Computed values

Q: What does DFT (r2SCAN) give for interstitial O in CoSi2 (space group Fm-3m) (another low site, O next to 2 Si, host Co displaced off the lattice sites, 1.08 Å from the nearest ideal Co site)?
A: The minimum O-Si distance is 1.69 Å.